With B3LYP-D4/C-PCM with no outer waters, we obtain for aqueous [AsO(C6H4O2)]⁻ (trigonal pyramidal, singlet, ligand bound by 2 phenolic O; ligand, in any protonation state: catecholate) a bond length from As to the ligand's phenolic O of 1.934 Å and a bond length from As to oxo of 1.681 Å.